Simulation summary

1. hydroxylated α-quartz SiO2(0001) (9.7 geminal OH/nm²), O atom (in a molecule with no bond to the surface; bonded to H and C; donating an H bond to O) of intact adsorbed acetic acid, 0.70 nm⁻² coverage: PBEsol ΔSCF on r2SCAN+rVV10 geometries (remark: its lab check passed, but had no case like this) EB(O 1s) (adsorbate-free surface E_vac = 0, calibrated to one experimental line) 539.81 eV, O 1s CLS relative to the substrate component 1.83 eV